## Mg3CdZn3O7 (Cm)
evGW0@r2SCAN results
theoretical widest gap near the Fermi level: 3.248 eV
theoretical gap between filled and empty levels: 3.248 eV

## HfZrS3Se (C2/m), two-dimensional (2D) nanosheet, 5L
rVV10 results
cleavage energy: 0.39 J/m²

## In4Se3S2 (C2/m)
HSE06 results
formation energy: -0.55 eV per atom

## ScNb2B6 (P6/mmm), (10-10) surface, film 9.3 angstroms in thickness
r2SCAN results
work function: 4.90 eV

## V8Au (I4/mmm), (110) surface, film 12.5 angstroms in thickness
HISS results
density of states within about 0.2 eV of the Fermi level: 0.710 states/eV per atom

## Pd8Zn3P2 (Cmmm), (110) surface, film 13.0 angstroms in thickness
BEEF-vdW results
density of states within about 0.2 eV of the Fermi level: 0.300 states/eV per atom

## CdAt2 (R-3m), two-dimensional (2D) nanosheet, 4L
HSE06+D3 results
mean electron effective mass: 0.16 electron masses

## Cu2MoSe4 (P-42m)
DD-RSH-CAM results
theoretical band gap: 1.57 eV

## YZrSe3 (P2_1/m), (010) surface, film 3.8 angstroms in thickness
HSE06 results
theoretical band gap: 0.72 eV

## monoclinic Y2O3 (C2/m), Ba_Y defect (site 2 of 3), 1-in-12 replacement
HSE06 results
lattice constant a: 14.04 Å
lattice constant b: 3.575 Å
lattice constant c: 8.722 Å
mean distance from the doped site to its 7 nearest neighbours: 2.632 Å
change in volume per atom: 4.245 %

## Hf3V2S10 (C2/m)
rVV10 results
volume: 20.9 Å³ per atom

## ScCu5 (F-43m)
r2SCAN results
density of states within about 0.4 eV of the Fermi level: 0.517 states/eV per atom